## Rb4AgBr3 in Cmmm
r2SCAN+rVV10 results
electron effective mass: 0.70 m_e

## Ca2LuRuO6 in P21/c
DFT (r2SCAN) results
electron effective mass: 1.10 m_e

## Bi3AlTe6 in Cmc21
r2SCAN+rVV10 results
electron effective mass: 0.26 m_e

## PbSn2Se2S in Fmm2
r2SCAN+rVV10 results
electron effective mass: 0.16 m_e

## Na3WO4Cl in P4/nmm
DFT (r2SCAN) results
electron effective mass: 0.73 m_e

## RbBeMnS3 in Cmcm
DFT (r2SCAN) results
electron effective mass: 1.40 m_e

## strontium magnesium tantalate in P-3m1
DFT (r2SCAN) results
electron effective mass: 0.80 m_e

## CsEuZnO3 in Cmcm
DFT (r2SCAN) results
electron effective mass: 10.00 m_e

## Li3CmS3 in R-3
DFT (r2SCAN) results
electron effective mass: 11.00 m_e

## CaSb2F12 in C2
r2SCAN+rVV10 results
electron effective mass: 0.85 m_e

## Fr3H2F in Immm
r2SCAN+rVV10 results
electron effective mass: 0.66 m_e

## CsRb2AsS4 in I-42m
r2SCAN+rVV10 results
electron effective mass: 0.99 m_e

## platinum diselenide in Pbca
r2SCAN+rVV10 results
electron effective mass: 0.54 m_e

## rhombohedral Sb2Se3 in R-3m
r2SCAN+rVV10 results
electron effective mass: 0.15 m_e
observed: Sb2Se3 (Pnma): electron mass = 2.2 m_e

## Li2BeSiS4 in I-4
DFT (r2SCAN) results
electron effective mass: 0.44 m_e

## SrCuSbTe3 in P21/m
r2SCAN+rVV10 results
electron effective mass: 0.26 m_e

## PrNdCu2O2S2 in P4mm
DFT (r2SCAN) results
electron effective mass: 0.41 m_e

## C6H4Cl4GaNSTe in P-1
r2SCAN+rVV10 results
electron effective mass: 4.50 m_e

## SrCa2S3 in P-3m1
DFT (r2SCAN) results
electron effective mass: 0.43 m_e

## C8H20Cl4MoO2 in P21/c
r2SCAN+rVV10 results
electron effective mass: 23.00 m_e

## Li2CaNpSe4 in P2/m
DFT (r2SCAN) results
electron effective mass: 9.20 m_e

## ordered inverse spinel zinc orthostannate in P4122
DFT (r2SCAN) results
electron effective mass: 0.25 m_e
observed: Zn2SnO4 (Fd-3m): electron mass = 0.23 m_e

## Pb2CdUO8 in Cmmm
DFT (r2SCAN) results
electron effective mass: 1.70 m_e

## Li4P2S6 in P-3m1
DFT (r2SCAN) results
electron effective mass: 0.73 m_e

## MoBr6 in R-3
r2SCAN+rVV10 results
electron effective mass: 0.84 m_e

## HgZnTe2 in Cm
r2SCAN+rVV10 results
electron effective mass: 0.06 m_e

## BiAm3Sn4O14 in R-3m
DFT (r2SCAN) results
electron effective mass: 6.80 m_e

## GdYCu2O4 in P-3m1
DFT (r2SCAN) results
electron effective mass: 0.96 m_e

## CsTb2Ag3Se5 in Cmcm
r2SCAN+rVV10 results
electron effective mass: 0.24 m_e

## RbKMgCl4 in I4mm
r2SCAN+rVV10 results
electron effective mass: 0.42 m_e

## Ag3SF in R3
DFT (r2SCAN) results
electron effective mass: 0.32 m_e

## Sc2Te3 in C2/c
r2SCAN+rVV10 results
electron effective mass: 0.36 m_e